First-principles data

Ti6W5Al (Immm, orthorhombic) (-1.5% uniaxial strain along [100]) was studied in EAM (force field), where its volume per atom equals 16.7 Å3/atom.
Co2Pt2PdNi (P4mm) was studied in GGA-PBEsol, where its cell length a equals 2.659 Å, its c lattice constant equals 10.88 Å, its ρ_calc equals 14.54 g/cm³ and its mean nearest-neighbour distance equals 2.601 Å.